DFT results

According to DFT-PBEsol, the titanium niobium nitride Ti3NbN4 (P4/mmm) has a mean density of states in a window of roughly ±0.2 eV centred on EF of 0.423 states/eV per atom. According to DFT-PBE, the Li-Sc-Ga compound LiSc2Ga2 (P4/mbm) (-1.2% biaxial strain in the (100) plane) has a mean density of states in a window of roughly ±0.2 eV centred on EF of 0.758 states/eV per atom, an elastic strain energy of 2.138 meV/atom and an average in-plane stress (σxx + σyy)/2 (tensile > 0) of -1.405 GPa. According to vdW-DF, the gold oxide AuO2 (Cmcm) (on the lattice of CuO2) has a mean density of states in a window of roughly ±0.2 eV centred on EF of 0.523 states/eV per atom. According to MS2, SnReS2Se2 (P2/m) has a mean density of states in a window of roughly ±0.2 eV centred on EF of 0.573 states/eV per atom. According to SCAN, Fe (Fm-3m) has a mean density of states in a window of roughly ±0.2 eV centred on EF of 0.819 states/eV per atom, an average band velocity magnitude at EF of 4.333 10⁵ m/s and a spin polarization P close to the Fermi level of -67.12 %. At the r2SCAN+rVV10 level, CoPdNiSi6 (Imm2) shows a mean density of states in a window of roughly ±0.2 eV centred on EF of 0.139 states/eV per atom. At the DFT-PBEsol level, the gallium antimonide GaSb (I-4m2) shows a mean density of states in a window of roughly ±0.2 eV centred on EF of 0.381 states/eV per atom and an average band velocity magnitude at EF of 12.26 10⁵ m/s. At the MS2 level, FeAs (Fm-3m) (remark: not the ground state) shows a mean density of states in a window of roughly ±0.2 eV centred on EF of 1.164 states/eV per atom, an average band velocity magnitude at EF of 4.234 10⁵ m/s, a spin polarization P close to the Fermi level of -56.88 % and a max. atomic spin moment ms of 2.360 Bohr magnetons. Measurements on FeAs (MnP type, Pnma) find an ordered moment of 0.51 μB (for Fe, double helix). According to DFT (LDA), the iron zinc telluride FeZnTe2 (R3m) (remark: not the ground state) has a mean density of states in a window of roughly ±0.2 eV centred on EF of 1.352 states/eV per atom, an average band velocity magnitude at EF of 1.329 10⁵ m/s, a spin polarization P close to the Fermi level of -78.24 % and a max. atomic spin moment ms of 3.100 Bohr magnetons. At the DFT-PBEsol level, the yttrium gallium indium nitride YGa2InN4 (I-4m2) (on the lattice of YSc2InN4) (remark: doubtful) shows a mean density of states in a window of roughly ±0.2 eV centred on EF of 0.033 states/eV per atom. According to WC, the Nb-Mo compound NbMo (R-3m) has a mean density of states in a window of roughly ±0.2 eV centred on EF of 0.860 states/eV per atom and an average band velocity magnitude at EF of 6.054 10⁵ m/s. According to DFT-PBE, the Ba-Mn-Cu compound BaMnCu2 (P4/mmm) has a mean density of states in a window of roughly ±0.2 eV centred on EF of 0.656 states/eV per atom, an average band velocity magnitude at EF of 4.485 10⁵ m/s, a spin polarization P close to the Fermi level of -32.68 % and a max. atomic spin moment ms of 3.640 Bohr magnetons. According to DFT-PBE, NbAg (P4/nmm) (-1% biaxial strain in the (001) plane) has a mean density of states in a window of roughly ±0.2 eV centred on EF of 0.813 states/eV per atom and an average band velocity magnitude at EF of 4.004 10⁵ m/s. At the DFT-PBE level, the lead titanium niobium oxide Pb2TiNbO6 (Pmm2) shows a mean density of states in a window of roughly ±0.2 eV centred on EF of 0.246 states/eV per atom. At the DFT-r2SCAN level, the titanium scandium aluminum oxide Ti2ScAlO6 (P4/mmm) shows a mean density of states in a window of roughly ±0.2 eV centred on EF of 0.461 states/eV per atom, a spin polarization P close to the Fermi level of 100 % and a max. atomic spin moment ms of 1.041 Bohr magnetons. According to DFT-PBE, the barium titanium hafnium oxide BaTi2HfO6 (P4/mmm) has a mean density of states in a window of roughly ±0.2 eV centred on EF of 0.480 states/eV per atom.